Simulation summary

The etch step (*Ge)2GeCl2 → the surface without it + GeCl2(g) (GeCl2 leaving; once the site has reacted with 1 HCl) on Ge(111) with a full layer of Cl, one on each top Ge atom (surface unit cell of 1.25 nm²) was studied in HSE06-D3(BJ)//r2SCAN+rVV10 (remark: r2SCAN+rVV10 missed its lab check on barriers; includes the strain of a crowded layer; its electronic state is in doubt), where its E$_a$ equals 1.17 eV, its backward barrier from the adsorbed product state equals 0.26 eV and its overall activation barrier including product desorption (maximum energy increase from any state to a subsequent one) equals 1.58 eV.

Within optB88-vdW//rev-vdW-DF2, the elementary step *PO → *O + *P on the Al/Rh-terminated (110) surface of RhAl (remark: the same calculation in rev-vdW-DF2 missed its lab check) is found to have a reaction barrier measured from the adsorbed reactant of 0.56 eV.

Within PBE0-D3(BJ)//ωB97X-D3(BJ), the NH$_2$⁻ + V(NH$_2$) fragmentation channel in DEA to gaseous V(NH$_2$)$_2$ (remark: not checked against measurements) is found to have a thermochemical threshold at 0 K of 3.05 eV.

the reaction Nb(cyclo[CCHCHCHCH])(Cp)* → Nb(Cp)* + cyclo[CCHCHCHCH]* on Si-terminated NbSi2(10-12) was studied in r2SCAN+rVV10//rev-vdW-DF2 (remark: the same calculation in rev-vdW-DF2 missed its lab check; the barrier may be far too high, as the path may not begin at the reactant's lowest pose), where its reaction barrier measured from the adsorbed reactant equals 0.81 eV.